Computed values

Crystal, Symmetry, Functional, Electron band mass [m₀]
InNbTeO5(TeO3), "Pca2_1, #29", r²SCAN, 1.00